Calculated properties

2H-molybdenum(IV) selenide (space group P6_3/mmc, hexagonal), carbon dopant on a selenium site, chemical potentials referenced to the elemental phases by HSE06 (remark: not checked against measurements) → formation energy with Fermi level in mid gap 3.44 eV, most stable charge with Fermi level in mid gap 0.00 e, formation energy with Fermi level at valence band top (charge 0) 3.44 eV, formation energy with Fermi level at valence band top (charge -1) 4.26 eV
an extra Zr atom in amorphous W2N, relaxed from the largest voids, mean over sites by r²SCAN (remark: this method missed its lab check; a learned potential made the glass; single hops understate the barrier to diffusion) → barrier of the easiest single hop 2.48 eV, solution energy at the easiest hop's saddle (against bulk Zr) 0.75 eV
SiHCl2 adsorbed on Si-terminated tetragonal MoSi2(112) precovered with 4.0 N(CH3)2 per nm², simulation cell of 1.24 nm² in the surface plane by RPBE//rev-vdW-DF2 (remark: the same calculation in rev-vdW-DF2 missed its lab check on clean surfaces) → formation energy (against HCl(g), SiH4(g) and H2(g)) -0.21 eV
a free-standing (100) film of 6 cation layers cut from polar orthorhombic (Pca21) HfO2, polar axis c, with 2 × (O replaced by 2 F) on each face per 25 Å² cell by r2SCAN+rVV10 (remark: not checked against measurements) → change from the bulk in the spacing between cation layers 1 and 2 (counted from the surface, mean of both faces) 1.0 %, change from the bulk in the spacing between cation layers 2 and 3 (counted from the surface, mean of both faces) 0.1 %, change from the bulk in the spacing between cation layers 3 and 4 (counted from the surface, mean of both faces) 0.1 %
step Al(CH3)2Cl(ad) + [Co(tmeda)Cl2](ad) → Al(CH3)2Cl2(ad) + [Co(tmeda)Cl](ad) at the Al/Co-terminated (110) face of CoAl, tmeda: tetramethylethylenediamine by harmonic transition-state theory on optB88-vdW//rev-vdW-DF2 (remark: the same calculation in rev-vdW-DF2 missed its lab check on barriers; close to its periodic image, so may depend on the cell's size; only an estimate, as no saddle converged; further bonds break past the saddle) → log10 of the forward rate constant in s⁻¹ (200 °C, per site at unit coverages) 5.2, log10 of the forward rate constant in s⁻¹ (300 °C, per site at unit coverages) 6.2, log10 of the forward rate constant in s⁻¹ (400 °C, per site at unit coverages) 6.9
gas-phase ion-pair formation e⁻ + Mg(OEt) → Mg⁺ + OEt⁻ + e⁻ by B2GP-PLYP-D3(BJ)//ωB97X-D3(BJ) (remark: not checked against measurements) → thermochemical threshold energy at 0 K 8.48 eV
surface reaction between Al(CH3)3Cl* and RhCl2* giving Al(CH3)2Cl* and Rh(CH3)Cl2* on rhodium (111) by harmonic transition-state theory on r2SCAN+rVV10//rev-vdW-DF2 (remark: the same calculation in rev-vdW-DF2 missed its lab check on barriers; only an estimate, as no saddle converged; the slab's lower magnetic state isn't used; further bonds break past the saddle) → log10 of the backward rate constant in s⁻¹ (300 °C, per site at unit coverages) -0.8
bare Ru(0001), bis(ethylcyclopentadienyl)ruthenium adsorbed on a full inhibitor layer of trichloro(propyl)silane (bound by Si(nPr)Cl3 → SiC3H7Cl* + 2 Cl*; 1.3 per nm²), 1.57 nm² cell, gas at 10 Pa by transition-state theory on rev-vdW-DF2//r2SCAN+rVV10 (remark: not checked against measurements; with estimated vibrations) → log10 of the equilibrium fractional coverage by the intact molecule, ignoring reactions (250 °C) 0.0